With HSE06, we obtain for the indium vacancy near the interface between Al₂O₃ and As-terminated In₀.₅Ga₀.₅As(001) (2.3 Å into In₀.₅Ga₀.₅As from interface 2, lower As-terminated (001) In₀.₅Ga₀.₅As against Al₂O₃, site bonded to 4 As) (remark: one site in one model; the defect moves or rebonds away from this site) a net spin polarization N↑ − N↓ in charge state -1 of 0.00 μ_B and a shortest distance between As atoms on opposite sides of the vacancy, charge state -1 of 2.49 Å.
With r2SCAN+rVV10, we obtain for the etch step (*N)2(*NH)Si(CH3) + HF(g) + H2O(g) → (*N)2SiF(CH3)···*NH2 + H2O(g) (HF adding across the Si-N back bond (to *NH), with H2O as the proton's relay) on β-Si₃N₄(0001) with surface group densities of 6.0 nm⁻² for NH₂ and 6.0 nm⁻² for NH (in-plane cell area of 1.50 nm²) (remark: this method missed its lab check on barriers; a better way to the gas may need less; a proton is already shared or passed in the adsorbed state) an overall energy barrier (largest increase from any state to a subsequent one, including desorption) of 2.00 eV.
Calculations on the etch step (*O)SiF3 + HCl(g) + NH3(g) → *OH + NH3(g) + SiClF3(g) (HCl breaking the last Si-O back bond, with NH3 as the proton's relay; once the site has reacted with 2 HF) on a-SiO₂ surface with OH coverage of 4.1 nm⁻² (initial coordination shell of the reacting Si: 3 F at 1.56, 1.57 and 1.57 Å plus 1 O at 1.60 Å, scissile bond 1.60 Å, supercell area 1.45 nm²) with rev-vdW-DF2//r2SCAN+rVV10 (remark: r2SCAN+rVV10 missed its lab check on barriers; a barrierless path may exist; a higher saddle may lie on the way; one patch of a glass that a learned potential made; one site of one small amorphous model; the product is barely a minimum; the saddle covers only a later part of the step; the saddle covers only part of the step; the surface is metastable, as it has a lower form) yield a reverse barrier height measured from the adsorbed product state of 0.00 eV.
Calculations on Nb at the Hf position complexed with a vacancy on the O sublattice in baddeleyite-type hafnium dioxide (spin-1 defect with charge -3, at the oxygen site surrounded by 3 hafnium atoms at an average of 2.08 Å, symmetry close to C1) with HSE06 (remark: the ground state is unsure) yield a total spin population on the Hf atoms of 0.18 electrons, a total spin population on the Nb atoms of 1.51 electrons and a total spin population on the O atoms of 0.31 electrons.
Calculations on a Ga atom (neighbours O at 1.83, 1.84 and 1.89 Å; H at 1.55 Å; nearest metal Ga at 2.88 Å; 1.55 Å from the defect) at interstitial H (charge -1; as H on metal; nearest metals Ga at 1.5 Å, Ga at 2.5 Å, Ga at 2.8 Å, Ga at 3.0 Å and Ga at 3.1 Å) in a-Ga-Zn-O (cation ratio Ga:Zn = 2:1) with r2SCAN ΔSCF (remark: not checked against measurements; a learned potential made the glass; usually not the lowest form at this charge; without the cell's charged background, about 0.2 eV higher per unit of positive charge) yield a gallium 2p core-level binding energy minus its mean value in the film without defects of -0.50 eV.
With r2SCAN+rVV10, we obtain for the reaction Zn-O + HCl → Zn-Cl + H-O of one molecule with one Zn-O bond in amorphous InGaZnO4 (at one 1.95 Å bond picked as typical, with the attacked Zn bonded to 4 O, and the leaving O to 2 Zn and 2 In at angles of 93°, 93° and 127° to the bond, in the product) (remark: a learned potential made the glass; other bonds change too; the molecule falls apart with no barrier; the attacked bond doesn't fully break) a Bader charge on Zn at the site of attack of 1.31 e, a partial charge (Bader) on the leaving O of -1.28 e, a net Bader charge on the reacting molecule's Cl of -0.65 e and a partial charge (Bader) on the transferred H of 0.61 e.
With ωB97X-D3(BJ), we obtain for the activated complex of the insertion Si(CH₃)₄(g) + GeH₂(g) → CH₃GeH₂Si(CH₃)₂CH₃(g) (via the spin-singlet route) an absolute frequency of the imaginary mode of 328 cm^-1 and a net Hirshfeld charge on the first reactant moiety of 0.07 e.
With r2SCAN, we obtain for Be on W's site in WSi2 (space group I4/mmm) a partial charge on beryllium from Bader analysis of 1.54 e, a Be magnetic moment of 0 μ_B, a trace of the relaxation volume tensor of -0.4 Å³, a closest Be-Si contact of 2.46 Å and a closest Be-W contact of 2.89 Å.